We ran r2SCAN meta-GGA on the 12 non-hydroxyl O atoms (those within 4 Å of the defect) at interstitial H (charge +1; as a hydroxyl; nearest metals Ga at 2.4 Å, Zn at 2.4 Å, Zn at 2.5 Å, Zn at 2.8 Å and Ga at 2.9 Å) in a-InGaZnO₄ (remark: not checked against measurements; a learned potential made the glass; without the cell's charged background, about 0.2 eV higher per unit of positive charge) and found that its average initial-state O 1s core-level binding energy shift relative to the same atoms in the defect-free structure is 0.03 eV.